CaPdSb (space group F-43m, No. 216) by r2SCAN meta-GGA → middle principal plasma frequency normalised by the highest 1, a* − b* 11
BaMo6S8 (space group R-3, No. 148), wavelength: 555, thickness: 200 by r2SCAN meta-GGA (remark: only rough, in a semimetal) → middle principal plasma frequency normalised by the highest 0.78
NaW2O6 (space group I4/mmm, No. 139) by r2SCAN meta-GGA → middle principal plasma frequency normalised by the highest 1, mean imaginary relative permittivity ε″ due to interband transitions in the 800–2500 nm range 0.4, average C_abs/V of a small sphere in water (λ = 700–1350 nm) 48.5 μm² per μm³, average C_abs/V of a small sphere in water (λ = 400–700 nm) 3.1 μm² per μm³
TiNbS4 (space group Pmma) by r2SCAN meta-GGA (remark: only rough, in a semimetal) → middle principal plasma frequency normalised by the highest 0.80